Relaxed structures from a DFT study of these cases:
- the etch step (*Ge)2(*GeCl)SiCl + Cl2(g) → (*Ge)2SiCl2 + *GeCl2 (Cl2 breaking the Si-Ge dimer bond; Ge in place of three of the site's Si neighbours) on Si(100)-(2×1), with one Cl on each dimer atom
- the etch step Cl2(g) → Cl (held as an anion, near the surface but with no covalent bond to it) + Cl (on the site's own Si and its neighbour Ge), with the surface's Si-Ge (the named bond) parted (the first reaction of Cl2 near the Si-Ge dimer bond of (*Ge)2(*GeCl)SiCl; Ge in place of three of the site's Si neighbours) on Si(100)-(2×1), with one Cl on each dimer atom

They can include metastable forms and reference structures, such as a clean host or a free molecule. Learned potentials proposed many of the starting structures, and made any amorphous part.

A slab (Cl10Ge3H16Si53), relaxed in r2SCAN+rVV10 with the first 32 atoms held:
82
Lattice="10.8715 0 0 0 10.8715 0 0 0 27.5" pbc="T T F"
H 0.805 0.805 6.004
H 6.24 0.804 6
H 1.913 1.913 6.004
H 7.35 1.914 6
H 3.523 3.523 6.004
H 8.958 3.522 6
H 4.63 4.63 6.004
H 10.068 4.632 6
H 0.804 6.24 6
H 6.241 6.241 6.004
H 1.914 7.35 6
H 7.348 7.348 6.004
H 3.522 8.958 6
H 8.959 8.959 6.004
H 4.632 10.068 6
H 10.066 10.066 6.004
Si 0 0 6.927
Si 5.436 0 6.927
Si 2.718 2.718 6.927
Si 8.154 2.718 6.927
Si 0 5.436 6.927
Si 5.436 5.436 6.927
Si 2.718 8.154 6.927
Si 8.154 8.154 6.927
Si 4.077 1.359 8.286
Si 9.513 1.359 8.286
Si 1.359 4.077 8.286
Si 6.795 4.077 8.286
Si 4.077 6.795 8.286
Si 9.513 6.795 8.286
Si 1.359 9.513 8.286
Si 6.795 9.513 8.286
Si 8.131 0.022 9.643
Si 5.46 2.694 9.644
Si 10.851 2.741 9.643
Si 8.173 5.415 9.64
Si 2.701 5.452 9.644
Si 0.019 8.133 9.64
Si 5.414 8.175 9.641
Si 2.737 10.853 9.641
Si 1.358 1.36 10.926
Si 4.082 4.071 10.931
Si 6.795 6.795 10.922
Si 9.509 9.514 10.922
Si 6.796 1.359 11.084
Si 9.51 4.076 11.071
Si 1.358 6.793 11.068
Si 4.078 9.516 11.07
Si 10.865 0.004 12.244
Si 5.452 5.426 12.245
Si 8.149 8.157 12.245
Si 2.728 2.706 12.251
Si 8.164 2.715 12.479
Si 10.857 5.448 12.46
Si 2.703 8.167 12.453
Si 5.439 10.862 12.476
Si 9.578 1.287 13.738
Si 3.996 1.386 13.725
Si 6.764 4.159 13.724
Si 9.45 6.867 13.717
Si 6.868 9.45 13.735
Si 1.281 9.571 13.71
Ge 1.401 4.011 13.768
Ge 4.145 6.755 13.756
Si 2.213 0.462 14.945
Si 10.367 8.656 14.934
Si 8.659 10.367 14.945
Si 0.496 2.164 14.985
Ge 4.929 3.224 14.957
Si 3.196 4.966 15.01
Si 7.678 5.942 14.95
Si 5.984 7.664 14.979
Cl 2.746 10.766 16.845
Cl 0.024 2.633 16.929
Cl 8.198 5.416 16.869
Cl 2.707 5.498 16.925
Cl 5.513 8.143 16.922
Cl 10.866 8.161 16.866
Cl 8.171 10.851 16.883
Cl 5.524 2.678 16.98
Cl 3.232 2.685 19.062
Cl 1.682 2.624 20.328
